Calculated properties

cyclo[C(CH)CCHCHCH] adsorbate on the Si-terminated PtSi(011) facet (axes b < a < c) / rev-vdW-DF2 (remark: this method missed its lab check) / formation energy w.r.t. CH$_4$(g) + H$_2$(g): 6.66 eV
Al(N(CH3)2) adsorbed on Al/Sc-terminated Al3Sc(111) / rev-vdW-DF2 (remark: this method missed its lab check) / reaction energy to form it from solid aluminum and gaseous CH$_4$, NH$_3$ and H$_2$: 1.15 eV
adsorbed CH$_3$NC on Al/Rh-terminated RhAl(110) / r2SCAN+rVV10//rev-vdW-DF2 (remark: the same calculation in rev-vdW-DF2 missed its lab check) / formation energy relative to CH$_4$(g), NH$_3$(g) and H$_2$(g): 2.75 eV
vacant O site near the boundary between non-crystalline SiO$_2$ and non-crystalline InGaZnO$_4$ (model 2), site with 1 In, 1 Si and 1 Zn neighbors in amorphous InGaZnO$_4$, 0.5 Å away from interface 1, electron chemical potential at the a-InGaZnO$_4$ VBM, with respect to O$_2$ molecules / DFT (r2SCAN) (remark: one site in one model; includes a wider rearrangement of the stack; not converged with the cell's size; a lower structure may be missing; not checked against measurements) / formation energy (q = +2): 1.22 eV
ZnO on Mo(110) / optB88-vdW//rev-vdW-DF2 (remark: the same calculation in rev-vdW-DF2 missed its lab check; some starts fell apart, so it may be short-lived) / formation energy E$_f$ with respect to solid zinc and gaseous H$_2$O and H$_2$: -0.92 eV
CCH$_2$CHC on Ir(211) / rev-vdW-DF2 (remark: this method missed its lab check) / formation energy w.r.t. CH$_4$(g) + H$_2$(g): 3.23 eV
CH$_2$CH(ads) on C-precovered Rh(111) with an C areal density of 4.0 × 10^14 cm⁻², 1.01 nm² surface supercell / rev-vdW-DF2 (remark: this method missed its lab check on clean surfaces) / formation energy w.r.t. CH$_4$(g) + H$_2$(g): 1.81 eV / ΔE$_{ads}$ relative to the clean surface (positive = weaker adsorption): 0.27 eV
CCHC(C)CHCHCC adsorbed on Ru(0001) already carrying 3.9 CO adsorbates per square nanometre, 1.02 nm² surface supercell / RPBE//rev-vdW-DF2 (remark: the same calculation in rev-vdW-DF2 missed its lab check on clean surfaces) / formation energy w.r.t. CH$_4$(g) + H$_2$(g): 11.54 eV / ΔE$_{ads}$ relative to the clean surface (positive = weaker adsorption): 0.43 eV
interstitial H2O (molecular or as 2 OH) in low-density amorphous InGaZnO$_4$ (ρ = 4.75 g/cm³), mean over sites beside voids, Fermi level at the conduction band minimum, against water vapour / HISS (remark: a learned potential made the glass; not checked against measurements, and a related check on crystals missed; without dispersion) / formation energy (charge 0, as two hydroxyls): -1.56 eV / formation energy (charge 0, as a whole molecule): -1.04 eV
SiIN(CH3)2 adsorbed on Si-terminated hexagonal MoSi2(10-11) / r2SCAN+rVV10//rev-vdW-DF2 (remark: the same calculation in rev-vdW-DF2 missed its lab check) / formation energy, gas references CH$_4$, NH$_3$, SiH$_4$, HI and H$_2$: -0.79 eV
adsorbed Co(PF$_2$)(PF$_3$)$_2$ on Al/Co-terminated CoAl(110) / optB88-vdW//rev-vdW-DF2 (remark: the same calculation in rev-vdW-DF2 missed its lab check; the program warned about an electronic state) / reaction energy to form it from solid cobalt and gaseous HF, PH$_3$ and H$_2$: -7.91 eV
fluorine-on-oxygen substitutional defect in amorphous indium-gallium-zinc oxide (In:Ga:Zn molar ratio of 2:2:1), site bonds in the undoped host: Ga–O 1.83 Å, Zn–O 1.99 Å, In–O 2.18 Å, E$_F$ = E$_{VBM}$ + E$_g$, atomic references ½F$_2$ and ½O$_2$ / hybrid DFT (HSE06) (remark: a learned potential made the glass; not checked against measurements; one site in one model) / defect formation energy, q = +1: -1.34 eV / defect formation energy, q = -1: 0.60 eV
CH$_2$C(C)NH$_2$ on Co(0001) / RPBE//rev-vdW-DF2 (remark: the same calculation in rev-vdW-DF2 missed its lab check) / formation energy relative to CH$_4$(g), NH$_3$(g) and H$_2$(g): 4.77 eV
atomic H adsorbed on Al/Ni-terminated NiAl(110) precovered with 4.3 CN per nm², 0.94 nm² cell / rev-vdW-DF2 (remark: this method missed its lab check on clean surfaces; the search may have missed a lower arrangement of the layer) / E$_{form}$ (ref. H$_2$(g)): -0.24 eV / ΔE$_{ads}$ relative to the clean surface (positive = weaker adsorption): 0.06 eV
N on O's site in amorphous In-Zn oxide (In:Zn = 2:1), at an O site originally bonded to Zn at 1.98 Å, In at 2.12 Å, In at 2.12 Å, In at 2.59 Å, Fermi level at the conduction band minimum, against ½N2 and ½O2 / DFT (r2SCAN) (remark: a learned potential made the glass; not checked against measurements, and a related check on crystals missed; one site in one model; in a larger cell the conduction band may take its electrons) / defect formation energy, q = -1: 4.55 eV
Ta(CH$_2$)(CH$_3$)$_2$Cl$_2$* on Si-terminated TaSi$_2$(10$\bar{1}$2) / rev-vdW-DF2 (remark: this method missed its lab check) / reaction energy to form it from solid tantalum and gaseous CH$_4$, HCl and H$_2$: -0.59 eV
adsorbed CHCHCCCH on Co/Si-terminated CoSi(100) / r2SCAN+rVV10//rev-vdW-DF2 (remark: the same calculation in rev-vdW-DF2 missed its lab check; the slab's lower magnetic state isn't used) / formation energy w.r.t. CH$_4$(g) + H$_2$(g): 6.79 eV
SiN(C(CH3)(NCH(CH3)2))(CH(CH3)2) adsorbed on Cu(111) / optB88-vdW//rev-vdW-DF2 (remark: the same calculation in rev-vdW-DF2 missed its lab check) / ΔE$_{form}$ (ref. CH$_4$(g), NH$_3$(g), SiH$_4$(g), H$_2$(g)): 5.52 eV
SiH$_2$CH$_3$ adsorbed on Si-terminated MnP-type RhSi(011) (axes b < a < c) / rev-vdW-DF2 (remark: this method missed its lab check) / formation energy relative to CH$_4$(g), SiH$_4$(g) and H$_2$(g): -1.03 eV
SiClF$_2$* on Si-terminated IrSi(011) (setting with b < a < c) / RPBE//rev-vdW-DF2 (remark: the same calculation in rev-vdW-DF2 missed its lab check; some starts fell apart, so it may be short-lived) / ΔE$_{form}$ (ref. HF(g), SiH$_4$(g), HCl(g), H$_2$(g)): -3.71 eV